We ran PET-OMAD-S+D3(BJ) (machine-learned potential) on AgIn3Sb2Te2 [P-4m2] (+3% biaxial strain in the (001) plane, other dimensions held) (remark: without LO-TO splitting) and found that its highest Γ-point phonon frequency is 173 1/cm.